Computed values

crystal & space group & functional & remark & result \\
\hline
L12 FePd$_{3}$ & Pm$\bar{3}$m, cubic & r²SCAN & - & plasma frequency ω$_{p}$ 5.62 eV; rms Fermi velocity ⟨v_F²⟩^(1/2) 6.22 ×10⁵ m/s; λ × ρ$_{0}$ 12.6 ×10⁻¹⁶ Ω m²; current spin polarization 66 % \\
AsBiSb$_{2}$ & R3m, rhombohedral & r²SCAN+rVV10 & - & interband part of Im ε(ω) at a photon energy of 3 eV 24; interband part of Im ε(ω) at a photon energy of 5 eV 5.1 \\
CSbZr$_{2}$ & R$\bar{3}$m, rhombohedral & r²SCAN & - & electronic density of states N(E$_{F}$) with SO coupling 0.51 per eV per atom \\
B$_{3}$Co$_{10}$Mn & Fm$\bar{3}$m, cubic & r²SCAN & - & site-resolved magnetic moment (Mn) 3.41 μB; site-resolved magnetic moment (B) -0.12 μB \\
AgAuCa$_{2}$P$_{2}$ & P$\bar{6}$m2, hexagonal & r²SCAN & - & V$_{zz}$ at the Ca nucleus 0.01 ×10²¹ V/m²; V$_{zz}$ at the Ag nucleus 23.4 ×10²¹ V/m²; η of the EFG at Ag 0.00 \\
La2IrSi & P21/m & r²SCAN & - & 400–700 nm absorption cross section per volume of a sphere in water in the small-particle limit 15 μm²/μm³; 700–1350 nm absorption cross section per volume of a sphere in water in the small-particle limit 6.0 μm²/μm³ \\
Ba$_{9}$N$_{2}$Pb$_{3}$ & P$\bar{3}$m1, trigonal & r²SCAN & - & average QTAIM charge of Ba 1.11 e; average QTAIM charge of Pb -2.13 e; average QTAIM charge of N -1.79 e \\
PtSc$_{2}$Zn & P4/mmm, tetragonal & r²SCAN & - & V$_{zz}$ at the Sc nucleus 1.89 ×10²¹ V/m²; η of the EFG at Sc 0.63; size of the Sc NMR quadrupolar coupling C$_{Q}$ 10.1 MHz; highest pure quadrupole resonance frequency of scandium 2.07 MHz; V$_{zz}$ at the Zn nucleus -2.34 ×10²¹ V/m²; η of the EFG at Zn 0.00 \\
Cl$_{4}$GaLi & I$\bar{4}$, tetragonal & r²SCAN with spin–orbit coupling & - & spin splitting of the valence band 0.00 meV; valence-band spin-splitting coefficient α 0.06 eV Å; spin splitting of the conduction band 0.00 meV \\
CuLa$_{3}$Se$_{7}$Si & P6$_{3}$, hexagonal & r²SCAN+rVV10 & - & CBM effective mass 0.85 m₀ \\
AgCu$_{2}$F$_{8}$ & I222, orthorhombic & r²SCAN & - & average QTAIM charge of Ag 1.37 e; average QTAIM charge of Cu 1.60 e; average QTAIM charge of F -0.57 e \\
BaNdInO4 & P21/c & r²SCAN shifted to the HSE06 gap & - & index of refraction at 589 nm for light polarized 4° from the c-axis 2.02; index of refraction along b at a wavelength of 589 nm 2.03; index of refraction at 589 nm approximately perpendicular to the bc-plane 2.04 \\
LaMg$_{14}$Y & Amm2, orthorhombic & r²SCAN & - & shortest Mg–Mg distance 3.07 Å; NN Y–Mg separation 3.19 Å; NN La–Mg separation 3.20 Å \\
Al$_{2}$Hf$_{2}$Pt & P4/mbm, tetragonal & r²SCAN & - & NN Pt–Al separation 2.48 Å; NN Hf–Al separation 2.77 Å \\
CoNi$_{2}$Pd & P4/mmm, tetragonal & r²SCAN & metallic, and in good metals electrons carry most of the heat & bulk/shear modulus ratio 2.41; longitudinal sound velocity v$_{L}$ 5.70 km s⁻¹; sound velocity v$_{T}$ (shear mode) 2.95 km s⁻¹; Debye velocity 3.30 km s⁻¹; Debye temp. 432 K; minimum lattice thermal conductivity κ$_{min}$ 1.2 W/m·K \\
Ba$_{2}$Zn$_{3}$ & Immm, orthorhombic & r²SCAN & - & shear modulus μ 9.6 GPa; E 25.7 GPa; Poisson's ratio σ 0.34; density 5.25 g/cm³; B 26.4 GPa; A^U 6.4 \\